{"compound": "bare β-Si3N4(0001)", "system": "Si atom (bonded to 3 C and Cl) of intact adsorbed SiMe3Cl, coverage 0.67 per nm²", "method": "r²SCAN+rVV10", "remark": "the surface is metastable, as it has a lower form; at best metastable, as a reacted form is lower", "minimum Si–C bond length [angstrom]": 1.85, "length of the longest silicon–carbon bond [angstrom]": 1.86, "d(Si–Cl) [angstrom]": 2.23, "height above the topmost non-hydrogen atom of the adsorbate-free surface [angstrom]": 2.7}
{"compound": "clean α-Al₂O₃(0001) surface", "system": "Si atom (in C3H9Si; bonded to 3 C, and to O of the surface) of the adsorbed product of the step SiMe3Cl → SiMe3* + Cl*, coverage = 0.73/nm2", "method": "r²SCAN+rVV10", "remark": "the product may have lower forms", "minimum Si–C bond length [angstrom]": 1.85, "length of the longest silicon–carbon bond [angstrom]": 1.90, "adsorbate–substrate bond distance d(Si–O) [angstrom]": 1.72, "height above the topmost non-hydrogen atom of the adsorbate-free surface [angstrom]": 1.8}
{"compound": "GaN(0001) with 0.75 ML OH and 0.25 ML H₂O together capping every top Ga atom", "system": "Si atom (in C3H9Si; bonded to 3 C, and to O of the surface) of the adsorbed product of the step O-H* + SiMe3(NMe2) → O-SiMe3* + HNMe2, coverage = 0.95/nm2", "method": "r²SCAN+rVV10", "remark": "the slab has an unscreened polarization field; the surface is metastable, as it has a lower form; the product may have lower forms", "minimum Si–C bond length [angstrom]": 1.86, "length of the longest silicon–carbon bond [angstrom]": 1.88, "adsorbate–substrate bond distance d(Si–O) [angstrom]": 1.64, "height above the topmost non-hydrogen atom of the adsorbate-free surface [angstrom]": 1.7}
{"compound": "adsorbate-free hexagonal La₂O₃(0001)", "system": "Si atom (in C3H9Si; bonded to 3 C, and to O of the surface) of the adsorbed product of the step SiMe3(NMe2) → SiMe3* + NMe2*, coverage = 0.83/nm2", "method": "r²SCAN+rVV10", "remark": "the product may have lower forms", "minimum Si–C bond length [angstrom]": 1.86, "length of the longest silicon–carbon bond [angstrom]": 1.87, "adsorbate–substrate bond distance d(Si–O) [angstrom]": 1.65, "height above the topmost non-hydrogen atom of the adsorbate-free surface [angstrom]": 2.2}
{"compound": "hydroxylated rutile SnO2(110), with 4.7 terminal OH and 4.7 bridging OH per nm²", "system": "Si atom (in C3H9Si; bonded to 3 C, and to O of the surface) of the adsorbed product of the step O-H* + SiMe3(NMe2) → O-SiMe3* + HNMe2, coverage = 0.78/nm2", "method": "r²SCAN+rVV10", "remark": "the product may have lower forms", "minimum Si–C bond length [angstrom]": 1.86, "length of the longest silicon–carbon bond [angstrom]": 1.88, "adsorbate–substrate bond distance d(Si–O) [angstrom]": 1.66, "height above the topmost non-hydrogen atom of the adsorbate-free surface [angstrom]": 1.6}
{"compound": "bare (111)-oriented copper surface", "system": "Si atom (bonded to 3 C and Cl) of intact adsorbed SiMe3Cl, coverage = 1.14/nm2", "method": "r²SCAN+rVV10", "minimum Si–C bond length [angstrom]": 1.85, "length of the longest silicon–carbon bond [angstrom]": 1.86, "d(Si–Cl) [angstrom]": 2.12, "height above the topmost non-hydrogen atom of the adsorbate-free surface [angstrom]": 3.9}
{"compound": "amorphous SiO₂ surface at a coverage of 4.1 OH per nm²", "system": "Si atom (in C3H9Si; bonded to 3 C, and to O of the surface) of the adsorbed product of the step O-H* + SiMe3Cl → O-SiMe3* + HCl, coverage = 0.69/nm2", "method": "r²SCAN+rVV10", "remark": "one small patch, and a learned potential made the glass; the surface is metastable, as it has a lower form; the product may have lower forms", "minimum Si–C bond length [angstrom]": 1.85, "length of the longest silicon–carbon bond [angstrom]": 1.87, "adsorbate–substrate bond distance d(Si–O) [angstrom]": 1.65, "height above the topmost non-hydrogen atom of the adsorbate-free surface [angstrom]": 0.6}